MgAu2Zn (P4/mmm)
functional: r²SCAN
mean atoms-in-molecules (AIM) charge on Mg: 1.63 e
mean atoms-in-molecules (AIM) charge on Au: -1.10 e
mean atoms-in-molecules (AIM) charge on Zn: 0.57 e

monoclinic Nb$_4$Zr (C2/m, no. 12)
functional: r²SCAN
(ρλ)_max (worst transport axis): 6.82 ×10⁻¹⁶ Ω m²

monoclinic MoTa$_5$ (C2/m, no. 12)
functional: r²SCAN
E$_f$: -0.07 eV atom⁻¹

orthorhombic Cu$_3$Te$_2$S (Cmcm, no. 63)
functional: HSE
computed fundamental gap including spin–orbit effects: 0.00 eV

Hf3FeN (Cmcm)
functional: r²SCAN
magnetization M: 0.00 Bohr magnetons per atom

trigonal Cu$_3$FrSeS (P3m1, no. 156)
functional: r2SCAN+rVV10
mean atoms-in-molecules (AIM) charge on Fr: 0.83 e
mean atoms-in-molecules (AIM) charge on Cu: 0.28 e
mean atoms-in-molecules (AIM) charge on Se: -0.76 e
mean atoms-in-molecules (AIM) charge on S: -0.89 e

orthorhombic Ti$_5$H$_6$ (Immm, no. 71)
functional: r²SCAN
occupation n_3d per Ti atom: 3.0
centre of gravity of the occupied Ti 3d states with respect to the Fermi energy: -1.88 eV
occupation n_1s per H atom: 1.2
centre of gravity of the occupied H 1s states with respect to the Fermi energy: -6.33 eV

CsPdPuCl6 (P312)
functional: r2SCAN+U
convex hull distance ΔE$_{hull}$: 55 meV per atom
crystal density: 3.65 g/cc

Y2RhSbO7 (Imma)
functional: r²SCAN
occupation n_5p per Sb atom: 1.1
occupied Sb 5p band center relative to the valence band maximum: -7.10 eV
occupation n_2p per O atom: 5.0
occupied O 2p band center relative to the valence band maximum: -4.67 eV

orthorhombic MnLa$_2$Ge$_3$ (Fmmm, no. 69)
functional: r²SCAN
principal component of the electric field gradient at the manganese site: 4.98 ×10²¹ V/m²
EFG asymmetry parameter η at the Mn site: 0.07
Mn quadrupolar coupling constant C$_Q$ (absolute value): 39.7 MHz
highest zero-field quadrupole resonance frequency of the Mn nuclei: 11.9 MHz

Rb2TcBr5Cl (I4mm)
functional: r2SCAN+rVV10
mean Rb Bader volume: 27.9 Å^3
mean Tc Bader volume: 13.5 Å^3
mean Br Bader volume: 35.0 Å^3
mean Cl Bader volume: 31.2 Å^3

monoclinic ZrCs$_2$I$_4$Cl$_2$ (C2/m, no. 12)
functional: r2SCAN + SOC
SOC-induced valence-band spin splitting: 0.00 meV
VB spin-splitting coefficient α: 0.00 eV Å
spin splitting Δ$_{CB}$: 0.00 meV
k-linear conduction-band spin-splitting coefficient: 0.00 eV Å